- Bi1 Cl1 Te1 (P6_3mc), orbitals: Bi Cl Te: r2SCAN+D4 Te p contribution to the monolayer valence band maximum 58 %, relative Bi-s weight at the conduction band edge of the isolated layer 1 %, Bi p contribution to the monolayer conduction band minimum 70 %, relative Cl-s weight at the conduction band edge of the isolated layer 3 %, Cl p contribution to the monolayer conduction band minimum 1 %, relative Te-s weight at the conduction band edge of the isolated layer 10 %